With HISS, we obtain for H_i point defect near the interface of a-Al₂O₃ on a-InGaZn₄O₇ (4.5 Å from interface 1 in a-Al₂O₃, bonded to 1 O for q = +1 and to 2 Al for q = -1) (remark: one site in one model; one charge is only metastable; the same calculation in HSE06 missed its lab check) a (+1/0) charge transition level above the VBM of amorphous InGaZn₄O₇ of 6.08 eV and a (+1/-1) charge transition level above the VBM of amorphous InGaZn₄O₇ of 4.27 eV.
With HSE, we obtain for an O vacancy with added 2 H near the interface of amorphous HfO2 on amorphous InGaZn4O7 (0.9 Å into the amorphous InGaZn4O7 from interface 2) (remark: one site in one model; a metastable level; the passivant doesn't stay bonded at the defect; the defect moves or rebonds away from this site; a nearby site is lower; a lower state of another sort isn't counted; its depth differs with its charge; this method missed its lab check) a (+4/+3) charge transition level above the VBM of amorphous InGaZn₄O₇ of 1.39 eV.